DFT results

beta-trisilicon tetranitride [P6<sub>3</sub>/m], C<sub>Si</sub>-O<sub>N</sub> pair, q = +1, point group Cs
functional: HSE06 at r²SCAN's lattice
interatomic distance d_C–N from the defect C, averaged over 3 adjacent N atoms: 1.390 angstrom
interatomic distance d_O–Si from the defect O, averaged over 2 adjacent Si atoms: 1.643 angstrom